| compound | space group | case | method | result |
|---|---|---|---|---|
| ordered Hf0.25Zr0.25Ti0.5O2 | Pm | -0.8% equibiaxial strain in (001) | SevenNet-l3i5 (machine-learned potential) | strain energy 0.698 meV/atom; mean in-plane stress (negative in compression) -0.725 GPa |
| ordered Hf0.5Zr0.5SiO4 | I-4m2 | uniaxial strain ε = +1.2% along [100] | PET-MAD-S 1.6 (machine-learned potential) | strain energy 1.773 meV/atom; σ (uniaxial, tension positive) 4.267 GPa |
| YAl3O6 (yttrium aluminum oxide) | R3 | uniaxial strain ε = -3.6% along [0001] | DFT-LDA | strain energy 11.51 meV/atom; σ (uniaxial, tension positive) -11.06 GPa |
| InY2AlN4 | P-4m2 | -0.5% uniaxial strain along [100] | SevenNet-l3i5+D3(BJ) (machine-learned potential) | strain energy 0.084 meV/atom; σ (uniaxial, tension positive) -0.373 GPa |
| Ag2TaNbO6 | R3 | +2% biaxial strain in the (0001) plane | PET-OMat-S+D3(BJ) (machine-learned potential) | strain energy 6.441 meV/atom; mean in-plane stress (negative in compression) 4.107 GPa |
| ordered Hf0.5Zr0.5SSe | - | ultrathin sheet, both in-plane lattice constants changed by +3% | PET-OMat-S+D3(BJ) (machine-learned potential) | strain energy 17.96 meV/atom; mean normal membrane stress (tension positive) 2.324 N/m |
| ordered InSe0.5S0.5 | R3m | uniaxial strain ε = +1.5% along [0001] | PBE+D3(BJ) | strain energy 0.514 meV/atom; σ (uniaxial, tension positive) 0.417 GPa |
| GaP (gallium phosphide) | R-3m | under biaxial strain of +1% in the (11-20) plane, other dimensions fixed | DFT (r2SCAN) | strain energy 2.595 meV/atom; mean in-plane stress (negative in compression) 1.996 GPa |